DFT results

With r2SCAN, we obtain for NiPt [Cmcm] an average volume of nickel atoms by Bader partitioning of 10.0 Å³ and an average volume of platinum atoms by Bader partitioning of 16.6 Å³. Calculations on ZnCrF$_{5}$ [P2$_{1}$/c] with r²SCAN+U yield an average volume of zinc atoms by Bader partitioning of 9.2 Å³, an average volume of chromium atoms by Bader partitioning of 7.5 Å³ and an average volume of fluorine atoms by Bader partitioning of 13.6 Å³. Calculations on CeMoBO$_{6}$ [P2$_{1}$/c] with r²SCAN+U yield an average volume of cerium atoms by Bader partitioning of 17.1 Å³, an average volume of molybdenum atoms by Bader partitioning of 10.1 Å³, an average volume of boron atoms by Bader partitioning of 1.4 Å³ and an average volume of oxygen atoms by Bader partitioning of 14.3 Å³. Calculations on LaSbF$_{8}$ [P2$_{1}$/m] with r2SCAN yield an average volume of lanthanum atoms by Bader partitioning of 17.8 Å³, an average volume of antimony atoms by Bader partitioning of 8.2 Å³ and an average volume of fluorine atoms by Bader partitioning of 15.4 Å³. With r2SCAN, we obtain for La2Fe17C2 [C2/m] an average volume of lanthanum atoms by Bader partitioning of 19.7 Å³, an average volume of iron atoms by Bader partitioning of 13.0 Å³ and an average volume of carbon atoms by Bader partitioning of 10.3 Å³. With r²SCAN+rVV10, we obtain for BaTaNbS6 [P3] an average volume of barium atoms by Bader partitioning of 27.2 Å³, an average volume of tantalum atoms by Bader partitioning of 12.1 Å³, an average volume of niobium atoms by Bader partitioning of 12.2 Å³ and an average volume of sulfur atoms by Bader partitioning of 27.9 Å³. With r2SCAN, we obtain for Ca$_{3}$Au$_{3}$Ga$_{8}$ [C2/m] an average volume of calcium atoms by Bader partitioning of 13.6 Å³, an average volume of gold atoms by Bader partitioning of 26.6 Å³ and an average volume of gallium atoms by Bader partitioning of 18.7 Å³. Calculations on BaSr3Cl8 [I4/mmm] with r²SCAN+rVV10 yield an average volume of barium atoms by Bader partitioning of 25.7 Å³, an average volume of strontium atoms by Bader partitioning of 18.8 Å³ and an average volume of chlorine atoms by Bader partitioning of 32.1 Å³. With r2SCAN, we obtain for Mg$_{8}$Au$_{2}$Ga$_{3}$ [Cmmm] an average volume of magnesium atoms by Bader partitioning of 7.7 Å³, an average volume of gold atoms by Bader partitioning of 48.2 Å³ and an average volume of gallium atoms by Bader partitioning of 37.7 Å³. Calculations on Rb$_{2}$FeTe$_{3}$O$_{12}$ [R$\bar{3}$m] with r2SCAN yield an average volume of rubidium atoms by Bader partitioning of 27.0 Å³, an average volume of iron atoms by Bader partitioning of 6.7 Å³, an average volume of tellurium atoms by Bader partitioning of 8.5 Å³ and an average volume of oxygen atoms by Bader partitioning of 14.1 Å³. Calculations on SrMgSn2 [Pnma] with r2SCAN yield an average volume of strontium atoms by Bader partitioning of 22.4 Å³, an average volume of magnesium atoms by Bader partitioning of 8.7 Å³ and an average volume of tin atoms by Bader partitioning of 44.3 Å³. Calculations on CeYS$_{2}$F$_{2}$ [P4mm] with r2SCAN yield an average volume of cerium atoms by Bader partitioning of 17.5 Å³, an average volume of yttrium atoms by Bader partitioning of 13.4 Å³, an average volume of sulfur atoms by Bader partitioning of 24.9 Å³ and an average volume of fluorine atoms by Bader partitioning of 11.8 Å³. Calculations on Sr$_{3}$Pd$_{2}$Cu$_{3}$ [Cmcm] with r2SCAN yield an average volume of strontium atoms by Bader partitioning of 20.4 Å³, an average volume of palladium atoms by Bader partitioning of 29.1 Å³ and an average volume of copper atoms by Bader partitioning of 24.3 Å³. With r2SCAN, we obtain for NaTiVS$_{4}$ [Cm] an average volume of sodium atoms by Bader partitioning of 9.9 Å³, an average volume of titanium atoms by Bader partitioning of 8.8 Å³, an average volume of vanadium atoms by Bader partitioning of 9.4 Å³ and an average volume of sulfur atoms by Bader partitioning of 27.9 Å³. With r²SCAN+rVV10, we obtain for Ba$_{8}$Sb$_{4}$OF$_{2}$ [I4/mmm] an average volume of barium atoms by Bader partitioning of 29.0 Å³, an average volume of antimony atoms by Bader partitioning of 58.5 Å³, an average volume of oxygen atoms by Bader partitioning of 17.0 Å³ and an average volume of fluorine atoms by Bader partitioning of 13.7 Å³. With r2SCAN, we obtain for K$_{3}$V$_{5}$O$_{14}$ (potassium pentavanadate) [P31m] an average volume of potassium atoms by Bader partitioning of 19.9 Å³, an average volume of vanadium atoms by Bader partitioning of 7.3 Å³ and an average volume of oxygen atoms by Bader partitioning of 16.4 Å³.